First-principles data

| Formula | Symmetry | System | measured | Theory | Remark | Phonon-limited resistivity at 300 K [μΩ cm] |
|---|---|---|---|---|---|---|
| rutile osmium(IV) oxide | - | +5.4% shear strain between [110] and [001] | unstrained OsO2 (P42/mnm): resistivity = 60 μΩ cm (single crystal, 300 K, approximate) | r²SCAN | - | 22 |
| Al5CuMoNb | Pmm2 | - | - | PBEsol | - | 37 |
| Mo3TiNb2 | Cmm2 | - | - | PBEsol | - | 22 |
| GaMgSrGe2 | I-4m2 | - | - | PBEsol | - | 31 |
| Mo2Ru3Ag3 | Amm2 | - | - | PBEsol | - | 52 |
| Al3CuLa2CaGe2 | Amm2 | - | - | r²SCAN | - | 99 |
| Zn3NiSc2 | R-3m | - | - | r²SCAN | - | 25 |
| VWCN | P3m1 | - | - | PBEsol | doubtful | 22 |
| RhPd | P4/mmm | - | - | r²SCAN | - | 8 |
| Ru2MoV3 | P4/mmm | - | - | PBEsol | - | 49 |
| TaW2MoP4 | P3m1 | - | - | PBEsol | - | 17 |
| YLa3S4 | Cmmm | - | - | r²SCAN | - | 23 |
| Al2Zn2La | P4/mmm | on the lattice of SrZn2Al2 | - | PBEsol | - | 16 |
| Zn3Cu | I4/mmm | - | - | r²SCAN | - | 4 |
| AlY3N | Pm-3m | -1.6% biaxial strain in the (111) plane | - | PBEsol | - | 22 |
| TaSi | Immm | - | - | r²SCAN | doubtful | 27 |
| In2Mg | Cmmm | - | - | PBEsol | - | 9 |
| HfPtPdZn | I-4m2 | - | - | PBEsol | doubtful | 43 |
| AlAuLaSi2 | I4mm | - | - | r²SCAN | - | 27 |
| Cu2RhMg3 | P-3m1 | - | - | PBEsol | - | 8 |
| W3Ta2Ti | P4/mmm | - | - | r²SCAN | - | 14 |
| fluorite-type nickel disilicide | - | - | resistivity = 50 μΩ cm | r²SCAN | - | 12 |
| Au3Sc2Ca | P4/mmm | - | - | r²SCAN | - | 23 |
| ZnPd2Sc2 | Immm | - | - | PBEsol | - | 26 |